Compound, Space group, Theory, Remark, Formation energy [eV/atom]
Ba9In4, I4/m, PET-OMAD-S (machine-learned potential), -, -0.31
MgZnV2O6, Amm2, r²SCAN, -, -2.56
Ga4BNP4, "Cm, No. 8", OFR2, doubtful: it includes the strain energy of another functional's geometry, -0.34
Mn3Rh2Se8, "C2/m, No. 12", r²SCAN, not the ground state, -0.62